First-principles data

* amorphous SiO₂ with 4.1×10¹⁴ OH/cm², reaction [C2H5O]* + MoO2Cl2 → Cl* + [C2H5O]MoO2Cl at a full inhibitor layer of ethanol (bound by EtOH + OH* → C2H5O* + H2O; 3.4 per nm²), less one molecule per cell,, 1.45 nm² periodic slab, gas held at 10 Pa: transition-state theory on ωB97M-V//r²SCAN+rVV10 (remark: not checked against measurements; one patch of a glass that a learned potential made; the slab has a lower form; with estimated vibrations) base-10 logarithm of the per-site net rate in s⁻¹ at 250 °C, assuming no competing reactions -4.5, base-10 logarithm of the per-site net rate in s⁻¹ at 400 °C, assuming no competing reactions -3.6, base-10 logarithm of the per-site net rate in s⁻¹ at 550 °C, assuming no competing reactions -3.0
* amorphous Si₃N₄ surface with 4.3 NH₂ nm⁻² and 4.3 NH nm⁻², reaction N-H* + Mo(MeCp)(CO)2(NO) → N-Mo(CO)2(NO)* + MeCpH (Mo(MeCp)(CO)2(NO) = dicarbonyl(methylcyclopentadienyl)(nitrosyl)molybdenum) at a full inhibitor layer of acetylacetone (enol) (bound by Hacac + NH2* → C5H7O2* + NH3; 3.4 per nm²), 1.16 nm² periodic slab, gas held at 10 Pa: transition-state theory on HSE06-D3(BJ)//r²SCAN+rVV10 (remark: not checked against measurements; from a constrained structure, not a true saddle; its edge-sharing tetrahedra may be unusually reactive; one patch of a glass that a learned potential made; the final products' energy is unknown; the slab has a lower form; with estimated vibrations) base-10 logarithm of the per-site net rate in s⁻¹ at 150 °C, assuming no competing reactions -63.4, base-10 logarithm of the per-site net rate in s⁻¹ at 250 °C, assuming no competing reactions -51.8, base-10 logarithm of the per-site net rate in s⁻¹ at 350 °C, assuming no competing reactions -43.8
* amorphous HfO₂ with 6.7×10¹⁴ OH/cm², reaction O-H* + MoO2Cl2 → O-MoO2Cl* + HCl at a full inhibitor layer of ethanol (bound by EtOH + OH* → C2H5O* + H2O; 5.9 per nm²), 1.19 nm² periodic slab, gas held at 10 Pa: transition-state theory on rev-vdW-DF2//r²SCAN+rVV10 (remark: not checked against measurements; a surface atom is drawn up, over an unknown barrier; from a constrained structure, not a true saddle; one patch of a glass that a learned potential made; the separated products may be too high; the true top may be higher; with estimated vibrations) base-10 logarithm of the per-site net rate in s⁻¹ at 250 °C, assuming no competing reactions -7.2, base-10 logarithm of the per-site net rate in s⁻¹ at 400 °C, assuming no competing reactions -5.8, base-10 logarithm of the per-site net rate in s⁻¹ at 550 °C, assuming no competing reactions -4.8
* amorphous Al₂O₃ with 7.2×10¹⁴ OH/cm², reaction W(CO)6 → W(CO)5* + CO at a full inhibitor layer of (dimethylamino)trimethylsilane (bound by SiMe3(NMe2) + H* → SiC3H9* + C2H7N; 2.7 per nm²), less one molecule per cell,, 1.11 nm² periodic slab, gas held at 10 Pa: transition-state theory on HSE06-D3(BJ)//r²SCAN+rVV10 (remark: not checked against measurements; one patch of a glass that a learned potential made; the slab has a lower form; with estimated vibrations) base-10 logarithm of the per-site net rate in s⁻¹ at 150 °C, assuming no competing reactions -11.5, base-10 logarithm of the per-site net rate in s⁻¹ at 250 °C, assuming no competing reactions -9.6, base-10 logarithm of the per-site net rate in s⁻¹ at 350 °C, assuming no competing reactions -8.3
* bare Ru(0001) surface, reaction HfCl4 → HfCl3* + Cl* at a full inhibitor layer of hexafluoroacetylacetone (enol) (bound by Hhfac → C5HO2F6* + ½ H2; 2.5 per nm²), 1.57 nm² periodic slab, gas held at 10 Pa: transition-state theory on optB88-vdW//r²SCAN+rVV10 (remark: not checked against measurements; from a constrained structure, not a true saddle; the inhibitors move aside, over an unknown barrier; the product can fall back, so it assumes a further step that takes 1 s; the top may be a constrained point on the way into the layer; with estimated vibrations) base-10 logarithm of the per-site net rate in s⁻¹ at 150 °C, assuming no competing reactions -8.2, base-10 logarithm of the per-site net rate in s⁻¹ at 250 °C, assuming no competing reactions -9.2, base-10 logarithm of the per-site net rate in s⁻¹ at 350 °C, assuming no competing reactions -9.8
* bare W(110) surface, reaction [C4H11O3P]* + Ru(tmm)(CO)3 → [C4H11O3P]Ru(tmm)(CO)2* + CO (Ru(tmm)(CO)3 = tricarbonyl(trimethylenemethane)ruthenium) at a full inhibitor layer of butylphosphonic acid (bound by BuPO3H2 → PC4H10O3* + ½ H2; 5.4 per nm²), 1.48 nm² periodic slab, gas held at 10 Pa: transition-state theory on optB88-vdW//r²SCAN+rVV10 (remark: not checked against measurements; from a constrained structure, not a true saddle; the final products' energy is unknown; with estimated vibrations) base-10 logarithm of the per-site net rate in s⁻¹ at 150 °C, assuming no competing reactions -73.6, base-10 logarithm of the per-site net rate in s⁻¹ at 250 °C, assuming no competing reactions -60.2, base-10 logarithm of the per-site net rate in s⁻¹ at 350 °C, assuming no competing reactions -51.0
* bare Mo(110) surface, reaction [C4H9S]* + Mo(NMe2)4 → NMe2* + [C4H9S]Mo(NMe2)3 (Mo(NMe2)4 = tetrakis(dimethylamido)molybdenum) at a full inhibitor layer of butanethiol (bound by BuSH → C4H9S* + ½ H2; 5.9 per nm²), 1.54 nm² periodic slab, gas held at 10 Pa: transition-state theory on r²SCAN+rVV10 (remark: not checked against measurements; an inhibitor lifts off the surface, over an unknown barrier; from a constrained structure, not a true saddle; the final products' energy is unknown; with estimated vibrations) base-10 logarithm of the per-site net rate in s⁻¹ at 150 °C, assuming no competing reactions -83.5, base-10 logarithm of the per-site net rate in s⁻¹ at 250 °C, assuming no competing reactions -68.6, base-10 logarithm of the per-site net rate in s⁻¹ at 350 °C, assuming no competing reactions -58.4